DFT results

With LC-ωPBE, we obtain for trigonal Co1 O2 Se2 Sr2 Zn1 in No. 156 (uniaxial strain ∥ [11-20]: -1%) (remark: not the ground state) a max. atomic spin moment ms of 2.571 μB.